First-principles data

the Ga$_2$AsP(110)/K interface was studied in r2SCAN with HSE06 band edges (remark: this method failed a lab check: a barrier's change between two contacts on one III–V crystal; this method failed a lab check: a barrier's change between two nitrides or other such compounds on Si or Ge), where its electron injection barrier equals 1.09 eV and its hole injection barrier equals 0.718 eV. Cmcm Nb2B3(010) on Fm-3m BaF2(110) was studied in r2SCAN+rVV10 with HSE06 band edges (remark: this method failed a lab check: a barrier's change between two metals on one substrate), where its electron injection barrier equals 1.73 eV and its hole injection barrier equals 7.11 eV. Within r2SCAN+rVV10 with HSE06 band edges, a Mg(0001)/Hf-terminated SrHfO$_3$(010) stack is found to have an electron injection barrier of 1.48 eV. Within r2SCAN with HSE06 band edges, the InP(110)/Sc interface (remark: this method failed a lab check: a barrier's change between two contacts on one III–V crystal; this method failed a lab check: a barrier's change between two nitrides or other such compounds on Si or Ge) is found to have an electron injection barrier of 0.142 eV and a hole injection barrier of 1.19 eV.